First-principles data

[r2SCAN] C49 HfSi2, point defect Ga(Si) (next to 6 Hf and 2 Si), doped with 2.78% gallium: unit-cell edge length a = 3.660 Å, lattice constant b = 14.60 Å, cell length c = 3.646 Å, average nearest-neighbor distance at the 8-coordinate dopant site = 2.724 Å, atomic volume change ΔΩ/Ω0 = 0.270 %
[r2SCAN] MgZn7Se2Te6 (space group Cm), B substituting for Zn (site 6 of 7), 1 in 14: unit-cell edge length a = 14.06 Å, lattice constant b = 4.284 Å, cell length c = 14.61 Å, average nearest-neighbor distance at the 4-coordinate dopant site = 2.279 Å, atomic volume change ΔΩ/Ω0 = -1.921 %